Q: What does r2SCAN give for an O atom (bonded to 2 Ga and 1 Zn; 2.63 Å from the defect) at interstitial H (charge +1; as a hydroxyl; nearest metals Ga at 2.3 Å, Zn at 2.5 Å, Zn at 2.6 Å, Ga at 2.6 Å and Zn at 2.8 Å) in a-InGaZnO4 (cooling rate 270 K/ps) (remark: such values missed their lab check; a learned potential made the glass; includes a lasting rearrangement of the glass)?
A: The quadrupole coupling C_Q of ¹⁷O is 4.74 MHz and the field-gradient asymmetry η is 0.77.